{"formula": "Bi3SbTe6", "sg": "P21/m", "case": "interstitial C", "xc": "the study of a defect (r2SCAN+rVV10, against HSE06's band edges)", "defect's formation energy in mid-gap, under the growth that favours it [eV]": 3.69, "interstitial's formation energy in mid-gap, from its element [eV]": 3.69}
{"formula": "Bi2Se3", "sg": "C2/m, No. 12", "case": "interstitial Cu", "xc": "the study of a defect (r2SCAN+rVV10, against HSE06's band edges)", "defect's formation energy in mid-gap, under the growth that favours it [eV]": 0.11, "interstitial's formation energy in mid-gap, from its element [eV]": -0.02}